Simulation summary

| formula | space group | case | functional | result |
|---|---|---|---|---|
| La<sub>2</sub>AgAl<sub>7</sub> | P4mm | - | PBEsol | DOS within ~0.4 eV of E<sub>F</sub> 0.394 states/eV per atom |
| TiTaNb2C3 | R3m | (11-20) surface, 7.8 Å film | HSE06 | DOS within ~0.2 eV of E<sub>F</sub> 0.367 states/eV per atom |
| ScSbO<sub>4</sub> | P2<sub>1</sub>/c | (001) facet, 7.9 Å slab | PBEsol | surface energy 1.4 J m⁻² |
| Nb<sub>5</sub>Bi | Cmmm | (100) facet, 9.2 Å slab | HSE06 | DOS within ~0.2 eV of E<sub>F</sub> 0.640 states/eV per atom |
| SnGe<sub>5</sub> | Cmc2<sub>1</sub> | (100) facet, H-terminated 12.3 Å slab | PBEsol | E<sub>vac</sub> − E<sub>CBM</sub> 3.5 eV |
| YSi2 | P6/mmm | Re substituting for Y, 12.5% Re | r2SCAN | cell parameter along the c axis 3.930 Å; average bond length at the dopant site (12 nearest neighbors) 2.962 Å; change in average atomic volume -1.115 % |
| scheelite gadolinium vanadate | - | (001) facet, 11.3 Å slab | PBEsol | mean NN distance 1.816 Å; film thickness (nucleus to nucleus) 10.22 Å; minimum interatomic distance 1.688 Å |
| Pd<sub>2</sub>SnSe<sub>3</sub> | P-3m1 | (0001) facet, 15.0 Å slab | HSE06 | theoretical band gap 0.0 eV |
| Co<sub>3</sub>NiSiGe | Pmn2<sub>1</sub> | (100) facet, 3.7 Å slab | HSE06 | DOS within ~0.2 eV of E<sub>F</sub> 0.197 states/eV per atom; spin polarization P close to the Fermi level 25.15 %; maximum atom-resolved spin moment 1.816 μ_B |
| Zr<sub>2</sub>PdAl<sub>3</sub> | P6<sub>3</sub>/mmc | - | PET-OMat-S (machine-learned potential) | single-crystal elastic constant C44 75.56 GPa; Poisson's ratio (Voigt–Reuss–Hill average) 0.240; longitudinal sound velocity v<sub>l</sub> (polycrystalline) 6.110 km/s; polycrystalline transverse sound velocity 3.574 km/s; Debye temperature from elastic constants 454.6 K |
| Ta3Ti2VC6 | P-1 | neutral H interstitial, 24-atom cell | r2SCAN | DOS within ~0.4 eV of E<sub>F</sub> 0.306 states/eV per atom |
| Ta10IrPd | P-1 | - | HSE06 | V/N 17 Å³/atom |